Computed values

sudovikovite (PtSe2), Au(Pt) defect, 1 in every 9 substituted by r2SCAN+D3(BJ) -> substitution energy 1.74 eV
InSc3O [R-3m, No. 166], S(O) defect, 1 in every 7 substituted by r2SCAN -> substitution energy 3.01 eV
Pd20Te7 [R-3, No. 148], Ga(Pd) defect (site 1 of 4), 1 in every 20 substituted by PBEsol -> substitution energy -0.25 eV
BiLa2O2 [I4/mmm, No. 139], F(O) defect, 1 in every 10 substituted by optPBE-vdW -> substitution energy -0.29 eV
SnGeSi6 [P3m1], As substituting for Ge, 1 in 4 by N12 (remark: doubtful: it includes the strain energy of another functional's geometry) -> substitution energy 0.45 eV
Bi2SSeCl2 [P3m1, No. 156], Sb(Bi) defect (next to 3 Cl and 3 Se), 1 in every 8 substituted by optB88-vdW (remark: doubtful: it includes the strain energy of another functional's geometry) -> substitution energy 0.48 eV
SnTi3O8 [P2, No. 3], F(O) defect (site 2 of 4), 1 in every 32 substituted by SevenNet-0 (machine-learned potential) -> substitution energy -0.72 eV
mitrofanovite Pt3Te4, Y(Pt) defect (next to 6 Te), 1 in every 21 substituted by r2SCAN+SOC (remark: doubtful: it includes the strain energy of another functional's geometry) -> substitution energy -1.29 eV
Al3Ni2Ce [P6/mmm, No. 191], Sr(Ce) defect, 1 in every 6 substituted by PET-OMat-S (machine-learned potential) -> substitution energy 1.26 eV
Cu4PtNb [F-43m, No. 216], Au(Cu) defect, 1 in every 16 substituted by r2SCAN -> substitution energy 0.59 eV
AgPtZrMg [F-43m, No. 216], Ti(Zr) defect, 1 in every 8 substituted by HSE06 (remark: doubtful: it includes the strain energy of another functional's geometry) -> substitution energy 0.49 eV
La2Au4GaGe3 [C222], Sn substituting for Ge (4-fold site), 1 in 9 by r2SCAN+SOC (remark: doubtful: it includes the strain energy of another functional's geometry) -> substitution energy -0.02 eV
Ga6Al2N3As5 [P1], P substituting for N (site 2 of 3), 1 in 6 by r2SCAN+D3(BJ) -> substitution energy 0.15 eV
ZnTe [F-43m, No. 216], W(Zn) defect, 1 in every 16 substituted by r2SCAN+rVV10 (remark: doubtful: it includes the strain energy of another functional's geometry) -> substitution energy 4.88 eV
Zn4Hg3S7 [I-4m2, No. 119], Te(S) defect (site 2 of 4), 1 in every 14 substituted by r2SCAN -> substitution energy 0.78 eV
Al2Ga3InAs6 [P1, No. 1], Sn(In) defect, 1 in every 4 substituted by PBEsol (remark: doubtful) -> substitution energy 0.68 eV
Mg5IrPd4 [P4/mmm], Ni substituting for Ir, 1 in 4 by PET-OMat-S (machine-learned potential) -> substitution energy 0.28 eV
Ca5Au4In [P4/mmm], Zn substituting for Au (site 2 of 2), 1 in 16 by PET-OMat-S (machine-learned potential) -> substitution energy 1.11 eV
In2Ge2O7 [Fd-3m], Re substituting for In, 1 in 8 by r2SCAN+D3(BJ) -> substitution energy 3.68 eV
ordered Cd0.4Zn0.6Se [I-4m2, No. 119], Cu(Zn) defect (site 1 of 2), 1 in every 9 substituted by r2SCAN+SOC (remark: doubtful: it includes the strain energy of another functional's geometry) -> substitution energy 1.82 eV
VCsP2S7 [C2, No. 5], Sb(P) defect, 1 in every 6 substituted by r2SCAN -> substitution energy 1.50 eV
α2-AlTi3, Fe(Ti) defect, 1 in every 18 substituted by PBEsol -> substitution energy 0.62 eV
Mo3Mg2O8 [P6_3mc, No. 186], vanadium-for-molybdenum substitution, 1 in every 6 substituted by r2SCAN (remark: doubtful: the cells may differ in a second way, such as a distortion that only some of them made, so their differences needn't come from the stated change) -> substitution energy -1.69 eV
CrNb2TaN2 [P4/nmm, No. 129], Ni(Cr) defect, 1 in every 8 substituted by PET-OMat-S (machine-learned potential) -> substitution energy 0.58 eV
PdCoSi [P4/nmm, No. 129], Ga(Si) defect, 1 in every 8 substituted by LDA (remark: doubtful: it includes the strain energy of another functional's geometry) -> substitution energy 1.57 eV
antiperovskite InTi3N, Y(In) defect, 1 in every 8 substituted by MACE-MPA-0 (machine-learned potential) -> substitution energy 1.78 eV
Ga2InLa4 [R-3m, No. 166], Mg(In) defect, 1 in every 4 substituted by PET-OMAD-S (machine-learned potential) -> substitution energy 0.58 eV
VMo2ZrS8 [Imm2, No. 44], Sc(Mo) defect, 1 in every 4 substituted by PET-OMat-S (machine-learned potential) (remark: doubtful: it includes the strain energy of another functional's geometry) -> substitution energy -0.28 eV
Al2InN2As [Cm, No. 8], S(N) defect (site 1 of 4), 1 in every 12 substituted by PBEsol -> substitution energy -0.12 eV
Pt5S4Se3Te3 [P1, No. 1], Cl(S) defect (site 4 of 4), 1 in every 8 substituted by HSE06+D3(BJ) -> substitution energy 0.55 eV
Cu6Ni6La [C2/m, No. 12], Au(Ni) defect (12-fold site), 1 in every 12 substituted by PET-OMat-S (machine-learned potential) -> substitution energy -0.24 eV
In3Ag5 [P3m1, No. 156], Pt(Ag) defect (site 3 of 5), 1 in every 20 substituted by HSE06 (remark: doubtful) -> substitution energy 0.10 eV